transition-state theory on rev-vdW-DF2//r²SCAN+rVV10 (no better than guessing on published processes) predicts that the initial uptake of MoCl5 after the inhibitor iodoethane (100 Pa; a full layer wherever it stays) on clean W(110) vs. a-Si3N4 bearing 4.3 NH2/nm² and 4.3 NH/nm² (precursor gas at 10 Pa) (remark: this method missed its lab check on sticking probabilities; first steps on ideal surfaces, not a film's selectivity; one patch of a glass that a learned potential made; the limits are for a further step that takes 1 s or no time; the slab has a lower form; this approach missed its lab check on selectivity; uptake on Si3N4 may be too high; uptake on W(110) is rough) has a lower bound on log10(r_uptake on W(110) / r_uptake on Si3N4) at 400 °C of -2.1, a lower bound on log10(r_uptake on W(110) / r_uptake on Si3N4) at 550 °C of -5.2, an upper end of the range of log10(rate on W(110) / rate on Si3N4) for uptake at 400 °C of 0.5 and an upper end of the range of log10(rate on W(110) / rate on Si3N4) for uptake at 550 °C of 1.4.